Computed values

Within r2SCAN meta-GGA, the (100) surface of InCr2Se4 (space group Fd-3m) (ending in half a plane of In over 2 Se) is found to have a work function Φ of 4.6 eV. A substitutional Se impurity at the P site neighboring a substitutional Si impurity at the In site (Se<sub>P</sub>–Si<sub>In</sub>) in indium(III) phosphide was studied in r2SCAN meta-GGA, where its minimum computed energy of the pair at 4.9 Å relative to the pair at its shortest separation (total charge +2) equals -0.36 eV.